First-principles data

Formula & Space group & Theory & Energy of mixing from Si and Ge in the P63/mmc structure [meV/atom] \\
\hline
ordered Si$_{0.75}$Ge$_{0.25}$ & P3m1, No. 156 & PET-OMAD-S (machine-learned potential) & 7.669 \\